Crystal; Symmetry; System; Theory; Remark; Result
amorphous In-Ga-Zn-O (In:Ga:Zn = 1:4:1); -; "O atom (bonded to 2 Ga and 1 Zn; 3.23 Å from the defect) at an O vacancy (charge +2; the missing O was bonded to 2 Ga and 2 Zn; nearest metals Ga at 2.0 Å, Zn at 2.4 Å, Ga at 2.8 Å, Zn at 2.9 Å and Zn at 3.3 Å)"; LAK on r2SCAN geometries; "such values missed their lab check; a learned potential made the glass"; ¹⁷O QCC (C_Q) 3.64 MHz
AlN; P63mc; recoiling Al atom, wurtzite structure, bonded to 4 N, 192-atom cell at 0 K, kicked about 3° off [10-10], 59° from pointing at a bonded neighbour, on a line that passes 0.5 Å from the N atom 3.6 Å ahead; r2SCAN molecular dynamics; -; "maximum displacement of the primary knock-on atom after a recoil of 97.2 eV 5.07 Å; maximum displacement of the primary knock-on atom after a recoil of 106 eV 5.35 Å"